Task: estimate the r2SCAN+rVV10 result for a PtO2(100)/Ba3V2O8(01-12) junction.
Answer: work of separation per unit area 1.56 J/m², closest atomic contact across the interface 2.00 Å and interface dipole 2.45 eV

Task: estimate the r2SCAN+rVV10 result for an InSb(110)/GeSe(100) junction.
Answer: work of separation per unit area 0.296 J/m², closest atomic contact across the interface 3.12 Å and interface dipole -0.258 eV

Task: estimate the r2SCAN+rVV10 result for a LiBr(110)/Ga2AsP(100) [zincblende (110)] junction, lattice match 3.
Answer: work of separation per unit area 0.740 J/m², closest atomic contact across the interface 2.62 Å and interface dipole -0.807 eV

Q: What does r2SCAN+rVV10 give for Pnma NaMgF3(010) on Pnma MoO3(100)?
A: The work of separation per unit area is 0.393 J/m², the closest atomic contact across the interface is 2.27 Å and the interface dipole is 0.949 eV.